First-principles data

PBE+U predicts that NaCa$_3$VO$_6$ in R$\bar{3}$c has an atomic volume of 12 Å³ per atom.

PET-MAD-S 1.6 (machine-learned potential) gives Hf3TiO8 in I-42m an atomic volume of 11 Å³ per atom.